Crystal & Space group & System & Functional & Remark & Vibrational energy ħω of Cl in the fixed host (lowest of three modes) [meV] & Vibrational energy ħω of Cl in the fixed host (middle of three modes) [meV] & Vibrational energy ħω of Cl in the fixed host (highest of three modes) [meV] \\
\hline
RuO$_2$ & P4$_2$/mnm & chlorine trapped by the ruthenium vacancy, nearest neighbors of Cl: 1 O & r2SCAN & run without spin, though r2SCAN would give the crystal moments & 31 & 31 & 51 \\